Calculated properties

compound, space group, system, theory, remark, result
CaFeO2Cl, C2/m, "neutral Ca-on-Fe antisite, 30-atom cell", GAM, not the ground state, theoretical E_LUMO − E_HOMO 0.162 eV
tetragonal hafnium selenide (HfSe), I4_1md, "point defect I_Se, 1-in-18 replacement", r2SCAN, -, theoretical E_LUMO − E_HOMO 0.000 eV
In4AlSb5, I-4m2, "Te substituting for Sb (site 3 of 3), 20% Te", LDA, -, theoretical E_LUMO − E_HOMO 0.000 eV
perovskite VYO3, Pnma, "point defect H_O (4-fold site), 1-in-24 replacement", r2SCANh, -, theoretical E_LUMO − E_HOMO 0.564 eV; net spin magnetic moment per cell 17 μ_B; largest atomic spin magnetic moment 1.873 μ_B
MgBi4O8, P-1, "F substituting for O (next to 3 Bi), 1 in 16", HSE06, -, theoretical E_LUMO − E_HOMO 0.800 eV; net spin magnetic moment per cell 1 μ_B; largest atomic spin magnetic moment 0.192 μ_B
coloradoite (HgTe), -, "point defect Sb_Hg, dopant: Sb, 12.5%", HSE06, -, theoretical E_LUMO − E_HOMO 0.000 eV
rhombohedral Ga2InBP4, R3m, "point defect Sn_Ga (site 2 of 2), 1-in-8 replacement", HSE06, -, theoretical E_LUMO − E_HOMO 0.000 eV
rhombohedral magnesium cadmium mercury telluride (MgCd3HgTe5), R3m, "point defect Bi_Te (next to 3 Cd and 1 Mg), 1-in-20 replacement", SCAN+rVV10, "doubtful: the moment doesn't fit the electron count, so bands are partly filled on this k-mesh", theoretical E_LUMO − E_HOMO 0.000 eV
rhombohedral tin silicide (SnSi6), R3m, "point defect Ga_Si (site 7 of 12), dopant: Ga, 8.33%", r2SCAN+rVV10+SOC, -, theoretical E_LUMO − E_HOMO 0.000 eV
triclinic Nb5TaAs2P4, P1, "neutral point defect V_As (site 1 of 2), 48-atom supercell", SCAN+rVV10, -, theoretical E_LUMO − E_HOMO 0.000 eV
NaZnAsO4, I-4, "Sb substituting for Zn, 1 in 5", PBEsol, -, theoretical E_LUMO − E_HOMO 0.419 eV
orthorhombic perovskite SnSrO3, Pnma, "point defect Cr_Sn, 1-in-8 replacement", r2SCANh, -, theoretical E_LUMO − E_HOMO 2.005 eV; net spin magnetic moment per cell 2 μ_B; largest atomic spin magnetic moment 1.815 μ_B
triclinic Ca5Ge3O11, P-1, "point defect Bi_Ge (site 3 of 3), 1-in-6 replacement", DD-r2SCANH, -, theoretical E_LUMO − E_HOMO 3.636 eV; net spin magnetic moment per cell 1 μ_B; largest atomic spin magnetic moment 0.384 μ_B
monoclinic AgCsTeS3, P2_1/c, "point defect Cd_Ag, 1-in-4 replacement", r2SCAN, -, theoretical E_LUMO − E_HOMO 0.000 eV
trigonal hafnium titanium selenide (HfTiSe4), P-3m1, -, r2SCAN+D3(BJ)-ATM, -, theoretical E_LUMO − E_HOMO 0.071 eV
tetragonal lithium mercury bromide (Li2HgBr4), P-42m, "neutral point defect V_Br, 28-atom supercell", HSE06, -, theoretical E_LUMO − E_HOMO 1.006 eV; net spin magnetic moment per cell 1 μ_B; largest atomic spin magnetic moment 0.343 μ_B
β-CoSO4, -, "point defect N_O (3-fold site), 1-in-32 replacement", PBE0, not the ground state, theoretical E_LUMO − E_HOMO 2.882 eV; net spin magnetic moment per cell 25 μ_B; largest atomic spin magnetic moment 2.765 μ_B
MgVO3, Cmcm, -, HSE06, -, theoretical E_LUMO − E_HOMO 4.092 eV; largest atomic spin magnetic moment 0.793 μ_B
MgSiO3 post-perovskite, -, "point defect Bi_Si, dopant: Bi, 25%", evGW0@r2SCAN, -, theoretical E_LUMO − E_HOMO 2.963 eV
PdS, P42/mmc, -, BLYP, -, theoretical E_LUMO − E_HOMO 0.000 eV
rutile GeO2, P42/mnm, "Au substituting for Ge, 1 in 16", mTASK, -, theoretical E_LUMO − E_HOMO 0.978 eV
monoclinic ZnCdSSe, Pm, "point defect Bi_S (site 1 of 4), dopant: Bi, 12.5%", DD-PBE0, -, theoretical E_LUMO − E_HOMO 0.000 eV; net spin magnetic moment per cell 1 μ_B; largest atomic spin magnetic moment 0.248 μ_B
cubic PtSbAs, P2_13, "neutral point defect As_Pt, 48-atom supercell", optB88-vdW, -, theoretical E_LUMO − E_HOMO 0.000 eV
triclinic Hg5CdSeTe5, P1, "point defect I_Te (site 1 of 5), 1-in-10 replacement", r2SCAN, -, theoretical E_LUMO − E_HOMO 0.000 eV